According to r²SCAN+rVV10, AlZnPt2(101) [P4/mmm, no. 123] has a surface energy γ of 1.87 J/m^2.

According to r²SCAN+rVV10, SnCaTe2(114) [P4/mmm, no. 123] has a surface energy γ of 0.49 J/m^2.

At the DFT (r2SCAN) level, Al9Rh3Sc2(100) [C2/c, no. 15] shows a surface energy γ of 1.89 J/m^2.

According to DFT (r2SCAN), the (031) facet of BWO (Bi2WO6) [Aea2, no. 41] has a surface energy γ of 0.71 J/m^2.

According to DFT (r2SCAN), TaHf2Ge2(111) [P4/mbm, no. 127] has a surface energy γ of 2.13 J/m^2.

At the DFT (r2SCAN) level, PtMg5Ca18O24(11-1) [P-1, no. 2] shows a surface energy γ of 1.15 J/m^2.

According to DFT (r2SCAN), ordered Sn0.1Si0.9(110) [Cc, no. 9] (remark: may be polar) has a surface energy γ of 1.34 J/m^2.

At the DFT (r2SCAN) level, AlOsFeV(331) [F-43m, no. 216] (spin-unpolarized) shows a surface energy γ of 3.41 J/m^2.

According to DFT (r2SCAN), Cu3CsO2(0001) [P-3m1, no. 164] (alternative termination) (remark: may be polar) has a surface energy γ of 0.65 J/m^2.

At the DFT (r2SCAN) level, the (001) surface of CaCu2SiS4 [I-42m] shows a surface energy γ of 0.34 J/m^2.

According to DFT (r2SCAN), the (201) surface of CaSc2Hf2N5 [C2/m] has a surface energy γ of 1.70 J/m^2.

At the DFT (r2SCAN) level, AgCu3Sc4(321) [Im-3m, no. 229] shows a surface energy γ of 1.45 J/m^2.

At the r²SCAN+D4 level, Sc4Se3SCl4(10-1) [P21/m, no. 11] shows a surface energy γ of 0.21 J/m^2.

According to DFT (r2SCAN), NiCoSi2(111) [P21/m, no. 11] (spin-unpolarized) has a surface energy γ of 2.10 J/m^2.

At the DFT (r2SCAN) level, PbCs2Te2(101) [Ibam, no. 72] shows a surface energy γ of 0.13 J/m^2.

At the DFT (r2SCAN) level, PdZn2O3(100) [P42/mmc, no. 131] (remark: may be polar) shows a surface energy γ of 1.37 J/m^2.

According to DFT (r2SCAN), Li12Ge2S5(01-18) [R-3m, no. 166] (remark: may be polar) has a surface energy γ of 0.53 J/m^2.

According to DFT (r2SCAN), the (010) surface of SiSe2 [Ibam] has a surface energy γ of 0.04 J/m^2.

According to DFT-PBEsol, Ga24Au9La4(001) [C2/m, no. 12] has a surface energy γ of 0.78 J/m^2.

According to DFT (r2SCAN), Sn3In8Zn4MoP16(100) [P-4m2, no. 115] (remark: may be polar) has a surface energy γ of 0.80 J/m^2.

According to DFT (r2SCAN), GaInCuO4(20-1) [P2/m, no. 10] has a surface energy γ of 1.03 J/m^2.

At the DFT (r2SCAN) level, the (11-20) surface of La3Ni2RhZn3 [P-62m] (no spin) shows a surface energy γ of 1.09 J/m^2.

At the DFT (r2SCAN) level, CdCu2GeTe2S2(100) [C2, no. 5] shows a surface energy γ of 0.30 J/m^2.

According to DFT (r2SCAN), the (131) surface of Ta3GaN [Cmcm] has a surface energy γ of 2.15 J/m^2.